First-principles data

According to DFT (r2SCAN), a pair made of a B-on-C substitution and a Cl-on-C substitution in 4H-carborundum (polytype 4H, defect charge -1, local symmetry C1) has an average distance between the defect B atom and 4 neighboring Si atoms of 1.897 Å and a net spin magnetic moment of 1 Bohr magnetons.